First-principles data

r2SCAN meta-GGA gives Ni5Ir4Ga4 (space group I4/m) an energy of formation of -0.26 eV per atom. r2SCAN meta-GGA predicts that LiGaH4 (space group Cmcm) has an energy of formation of -0.15 eV per atom. r2SCAN meta-GGA predicts that Pd1 Sn1 Sr1 (space group P2_1/c) has an energy of formation of -0.81 eV per atom. r2SCAN meta-GGA predicts that Hf4 P1 Zn1 (space group I422) has an energy of formation of -0.67 eV per atom. r²SCAN+rVV10 predicts that Ba3Ag2P4 (space group C2/m) has an energy of formation of -0.85 eV per atom. r2SCAN meta-GGA gives Ni3Zn (space group Pmmn) an energy of formation of -0.09 eV per atom. r2SCAN meta-GGA gives Ni2S (space group C2/c) an energy of formation of -0.26 eV per atom. r2SCAN meta-GGA gives Ag2 La3 Pt7 (space group R-3m) an energy of formation of -0.89 eV per atom. r2SCAN meta-GGA gives V6NiSi (space group Pm-3) an energy of formation of -0.31 eV per atom. r2SCAN meta-GGA predicts that Ga6 Mg5 (space group Cmmm) has an energy of formation of -0.14 eV per atom. r²SCAN+rVV10 gives F2 Sn1 (space group C2/m) an energy of formation of -2.40 eV per atom. As measured, F2 Sn1 (monoclinic, C2/c) has a formation enthalpy of -649 kJ/mol. r2SCAN meta-GGA predicts that Mo1 Pd3 (space group Pmmn) has an energy of formation of -0.04 eV per atom.